m-HfO2 (001) slab in vacuum (P21/c, 6 cation layers), 2×1 cell, bare, doped with 2 Sm for Hf and 1 O vacancy per 53 Å² cell, dopants in the second cation layer by r2SCAN on r2SCAN+rVV10 geometries (remark: the same calculation in r2SCAN+rVV10 missed its lab check; includes a move of the O vacancy to the surface; the doped film is only metastable with the dopants in the middle) -> segregation energy from the film center, negative if favorable -0.373 eV per Sm
a free-standing (-111) film of 6 cation layers cut from monoclinic (P21/c) ZrO2, bare, doped with 2 Sm for Zr and 1 O vacancy per 44 Å² cell, dopants in the second cation layer by r2SCAN+rVV10 (remark: this method missed its lab check; includes a move of the O vacancy to the surface) -> segregation energy from the film center, negative if favorable -0.529 eV per Sm
unsupported (001) nanosheet comprising 6 cationic layers of orthorhombic Pca21-Hf0.5Zr0.5O2, polar axis c, Hf and Zr in alternate planes, 1×2 cell, with 2 × (OH⁻ added on the positive face and H⁺ added on the negative face), doped with 2 Sm for Hf and 1 O vacancy per 53 Å² cell, dopants in the outermost cation layer at the polarization's negative face by r2SCAN+rVV10 (remark: this method missed its lab check; includes a lasting rearrangement of the host; the doped film is only metastable with the dopants in the middle; includes a rearrangement of a face with the dopants in the middle) -> segregation energy from the film center, negative if favorable -0.496 eV per Sm